Formula	Symmetry	Case	Method	Shear stress τ [GPa]
BaSrTi2O6	I4mm	+1.5% shear strain between [001] and [100]	SevenNet-0 (machine-learned potential)	0.904